Computed values

hydroxylated α-Al2O3(0001), with 15.3 bridging OH per nm², adsorbed product of the step O-H* + AlEt3 → O-AlEt2* + C2H6, coverage 0.73 per nm² by r2SCAN on r2SCAN+rVV10 geometries (remark: the product may have lower forms) => shift of the vacuum level by the adsorbate (relative to the adsorbate-free surface) 0.61 eV
OH-terminated α-cristobalite SiO2(101) bearing 4.9 single Si–OH groups per square nanometer, adsorbed product of the step O-H* + Zr(NMe2)4 → O-Zr(NMe2)3* + HNMe2, adsorbed at an areal density of 0.61/nm² by r2SCAN on r2SCAN+rVV10 geometries (remark: the product may have lower forms) => shift of the vacuum level by the adsorbate (relative to the adsorbate-free surface) -0.48 eV
clean (100) surface of silicon with p(2×2) ordering of buckled dimers, reacted BCl3 (split into BCl2 (on Si) and Cl (on Si)), adsorbed at an areal density of 0.85/nm² by r2SCAN on r2SCAN+rVV10 geometries (remark: other products may be lower) => shift of the vacuum level by the adsorbate (relative to the adsorbate-free surface) 0.10 eV
OH-terminated m-HfO2(-111) (terminal OH: 2.3 nm⁻², bridging OH: 2.3 nm⁻²), intact adsorbed MoO2Cl2, adsorbed at an areal density of 0.76/nm² by r2SCAN on r2SCAN+rVV10 geometries => shift of the vacuum level by the adsorbate (relative to the adsorbate-free surface) 0.51 eV
bare (0001)-oriented β-Si3N4 surface, reacted SiMe3Cl (split into C3H8Si (on N and Si), H (on N) and Cl (on Si)), adsorbed at an areal density of 0.67/nm² by r2SCAN on r2SCAN+rVV10 geometries (remark: the surface is metastable, as it has a lower form; other products may be lower) => shift of the vacuum level by the adsorbate (relative to the adsorbate-free surface) -0.43 eV
amorphous InGaZnO4 surface with OH at an areal density of 6.9 nm⁻², reacted GaMe3 (split into C2H6Ga (on O) and CH3 (on Ga)), adsorbed at an areal density of 0.86/nm² by r2SCAN on r2SCAN+rVV10 geometries (remark: one small patch, and a learned potential made the glass; the surface is metastable, as it has a lower form; other products may be lower) => shift of the vacuum level by the adsorbate (relative to the adsorbate-free surface) 0.12 eV
H:Si0.5Ge0.5(100)-(2×1) with both atoms of every dimer singly H-terminated, adsorbed atomic O, adsorbed at an areal density of 0.82/nm² by r2SCAN on r2SCAN+rVV10 geometries (remark: one random arrangement of the alloy; a bond of the surface opens) => shift of the vacuum level by the adsorbate (relative to the adsorbate-free surface) 0.03 eV